Computed values

According to DFT (r2SCAN), Ge at the coincidence interface of Ru(0001) with N-terminated TiN(111) (one solute atom per 1.01 nm², matched at 16:13 surface cells, rotated by 13.9°, TiN strained by 0.3% and 0.3%) (remark: not checked against measurements; an idealized interface, with no sites tried inside the TiN) has an E_seg^FS, solute from a bulk substitutional site in Ru to the TiN fracture surface (negative = binding) of -1.58 eV.

According to DFT (r2SCAN), Sb at the (10-11)[1-210] symmetric tilt grain boundary in hcp Ru (one solute atom per 0.66 nm²) (remark: not checked against measurements) has an E_seg^FS (substitutional site in bulk Ru → as-cleaved surface site, negative = bound) of -3.00 eV.